Calculated properties

- Al-Lu compound Al3Lu (Pm-3m), disorder due to antisite defects, degree of long-range order η = 0.74, 1 for perfect order, 0 for a random alloy: DFT-PBEsol minimum Lu–Lu nearest-neighbor distance 2.97 angstrom, shortest Lu–Al distance 2.82 angstrom, minimum Al–Al nearest-neighbor distance 2.59 angstrom